DFT results

Y4Pd3Au in Pmm2 by r2SCAN => PDOS(E_F) of yttrium 4d orbitals per eV per atom of Y 0.81, PDOS(E_F) of palladium 4d orbitals per eV per atom of Pd 0.096, PDOS(E_F) of gold 5d orbitals per eV per atom of Au 0.052
V2Ru3Zn in P4/mmm by r2SCAN => vanadium electric field gradient (V_zz) 2.11 ×10²¹ V/m², η_Q(V) 0.00, magnitude of e²qQ/h at the V site 2.65 MHz, position of the highest-frequency peak in the vanadium NQR spectrum 0.568 MHz, zinc electric field gradient (V_zz) -0.79 ×10²¹ V/m², η_Q(Zn) 0.00
MgCu3P2 in C2/m by r2SCAN => reflectivity for light of wavelength 450 nm 43 %, reflectivity for light of wavelength 550 nm 42 %, reflectivity for light of wavelength 633 nm 41 %, reflectivity for light of wavelength 650 nm 41 %
perovskite HoCrO3 by r²SCAN+U => 5d-projected electron count per Ho site in the occupied bands 1.2, barycentre of the filled part of the Ho 5d band referenced to the valence band edge E_v -3.85 eV, 3d-projected electron count per Cr site in the occupied bands 4.1, barycentre of the filled part of the Cr 3d band referenced to the valence band edge E_v -2.29 eV, 2p-projected electron count per O site in the occupied bands 5.0, barycentre of the filled part of the O 2p band referenced to the valence band edge E_v -3.31 eV
Sc5Mg2NiPd2 in P4/mbm by r2SCAN => formation energy per atom -0.46 eV/atom
Nb6O13 in C2/m by r2SCAN => single-crystal elastic constant C11 256 GPa, single-crystal elastic constant C12 194 GPa, single-crystal elastic constant C13 88.3 GPa, single-crystal elastic constant C22 301 GPa, single-crystal elastic constant C23 91.9 GPa, single-crystal elastic constant C33 291 GPa
La3Ru2Ge4 in C2/m by r2SCAN => modulus of rigidity 40.4 GPa, modulus of elasticity in tension 105 GPa, Poisson's coefficient ν 0.30, mass density 7.49 g/cm^3, inverse volume compressibility 89.1 GPa, universal anisotropic index 1.0
MnSbO2(PO4) in Pbcn by r²SCAN+U => minimum P–O interatomic distance 1.52 Å, minimum Sb–O interatomic distance 1.95 Å, minimum Mn–O interatomic distance 2.14 Å
Rb3Nd2TbTe6 in C2/m by r²SCAN+rVV10 (remark: 4f levels left out) => theoretical energy gap 1.54 eV
HfV3C2As2 in P3m1 by r2SCAN => interband ε_2 averaged over 800–2500 nm 42
Ga2Sn3 in R-3c, 119Sn Mössbauer spectrum by r2SCAN => isomer shift (IS) at the Sn site relative to CaSnO3 or SnO2 2.79 mm/s, Sn quadrupole splitting -0.57 mm/s, tin electric field gradient (V_zz) 6.63 ×10²¹ V/m², η_Q(Sn) 0.52
C8H13N2O5P in Pc by r²SCAN+rVV10 => average electron effective mass 5.80 m₀
Sr2Cr2O7 in P-1 by r²SCAN+U => mean atoms-in-molecules (AIM) basin volume for Sr 16.8 Å³, mean atoms-in-molecules (AIM) basin volume for Cr 7.7 Å³, mean atoms-in-molecules (AIM) basin volume for O 15.6 Å³
PdAu3 in Pmmn by r2SCAN => average volume per atom 16.9 A^3/atom
Mg3ZrAu4 in P4/mmm by r2SCAN => worst-axis ρ_0λ 16.1 ×10⁻¹⁶ Ω m²
C7H5N in C2/c by r²SCAN+rVV10 => formation energy per atom 0.20 eV/atom
Zr2BSe in R-3m by r2SCAN => Bader partial charge averaged over Zr sites 1.71 e, Bader partial charge averaged over B sites -2.12 e, Bader partial charge averaged over Se sites -1.30 e
Hf4FeZn3 in P4/mmm by r2SCAN => formation energy per atom -0.22 eV/atom
TiWCrMn in F-43m by r2SCAN => on-site magnetic moment m_Ti -0.32 μ_B, on-site magnetic moment m_W -0.32 μ_B, on-site magnetic moment m_Cr 0.83 μ_B, on-site magnetic moment m_Mn 0.80 μ_B
Ba3Mg2Bi4 in C2/m by r²SCAN+rVV10 => energy separation to the next valence band of the same spin 0.02 eV
KBeGaBr4 in P21/m by r²SCAN+rVV10 => electron effective mass m_e* along the b direction 0.67 m₀, electron effective mass at 4° from the a axis 1.6 m₀, m_e* (4° from c*) 9.7 m₀
Ni3Au2In2 in R-3m by r2SCAN => 5p-projected electron count per In site in the occupied bands 2.4, E_F-referenced center of mass of the occupied In 5p partial DOS -3.87 eV
Y2ScMgO in P4/mmm by r2SCAN => ε_2 at 0.5 eV excluding the intraband (Drude) term 19, ε_2 at 0.75 eV excluding the intraband (Drude) term 19, ε_2 at 1 eV excluding the intraband (Drude) term 22, ε_2 at 1.25 eV excluding the intraband (Drude) term 23, ε_2 at 1.5 eV excluding the intraband (Drude) term 17, ε_2 at 2 eV excluding the intraband (Drude) term 18
Sr2AgAu6Al in C2/m by r2SCAN => lightness in the CIE L*a*b* color space 83, colour parameter a* -1, CIELAB yellow-blue coordinate b* 2, C*_ab 3